DFT results

formula  space group  case  theory  remark  result
surface-hydroxylated (0001) α-Al$_{2}$O$_{3}$ (areal density of bridging OH = 15.3 nm⁻²)  -  F atom (in F5Mo; bonded to Mo) of the adsorbed product of the step O-H* + MoF6 → O-MoF5* + HF, at a coverage of 0.73/nm²  r²SCAN ΔSCF on r²SCAN+rVV10 geometries  not checked against measurements; the product may have lower forms; less sure, as electrons probably drifted into a level that the hole pulls down; a charge-transfer final state, so the main line may lie higher  F 1s binding energy shift relative to F bonded to Mo in gas-phase MoF$_{6}$ -4.44 eV; final-state component ΔE$_{final}$ of the F 1s shift from F bonded to Mo in MoF$_{6}$ gas -1.19 eV
gas-phase dissociative electron attachment e⁻ + SnCpMe3 → SnCpMe2 + CH3⁻  -  -  PBE0-D3(BJ)//ωB97X-D3(BJ)  not checked against measurements  thermochemical threshold at 0 K 2.88 eV
F-transfer step from adsorbed CF$_{3}$C(O)CC(CF)O to the Cu(111) surface, CF$_{3}$C(O)CC(CF)O* → CF$_{2}$C(O)CC(CF)O* + F*  -  -  optB88-vdW//rev-vdW-DF2  not checked against measurements  reaction energy relative to isolated adsorbed species, without coadsorbate interactions 0.51 eV
aniline adsorbed on Ru(0001), with a quarter layer of O in hcp hollows (2×2)  -  coverage 0.99 per nm², intact  r²SCAN+rVV10  -  adsorbate charge state from Bader charge analysis (net charge, electron gain negative) 0.17 e; work function change upon adsorption -0.92 eV
aqueous conversion of [NbO(C2O4)(OH)(H2O)2] (distorted octahedral, singlet, ligand bound by 2 carboxyl O) to [NbO(C2HO4)(OH)2(H2O)2] (octahedral, singlet, ligand bound by 1 carboxyl O, protonated at carboxyl O)  -  balanced by liquid water; ligand, in any protonation state: oxalate  PBE0-D3(BJ)/SMD//B3LYP-D4 with no outer waters  not checked against measurements  standard Gibbs energy difference (products − reactants) at 25 °C 16.9 kJ/mol
Ir  Fm-3m, #225  self-supporting film (orientation (110), thickness 1.09 nm), slab of 8 atomic layers, ordered F adlayer (9.5 atoms/nm²) on the top surface, 300 K, transport along [1-10]  PBEsol + non-self-consistent spin-orbit coupling on rescaled r²SCAN geometries  not checked against measurements; functionals differ widely on its moments  ballistic conductance divided by width (G$_{b}$/W) 17.9 G₀/nm; ballistic conductance per unit cross-sectional area 1.28 ×10¹⁵ S/m²; ballistic conductance per unit area normalised by its bulk value 0.659; (σ/τ)/(σ/τ)_bulk at equal constant τ 0.454
electron-attachment-induced fragmentation of vapor-phase RhOBr into RhBr⁻ and neutral O  -  -  CCSD(T)//ωB97X-D3(BJ)  not checked against measurements; some of this molecule's thresholds have a large triples correction; spin-contaminated  thermochemical threshold at 0 K 2.27 eV
Al3Ti  I4/mmm  (103) surface, outer planes as cut: Al/Al/Ti/Al at depths of 0.0/0.6/1.1/1.7 Å, axes: 3.8 × 3.8 × 8.6 Å  RPBE//rev-vdW-DF2  not checked against measurements  γ$_{surf}$ (at mid-range chemical potentials) 1.6 J m-2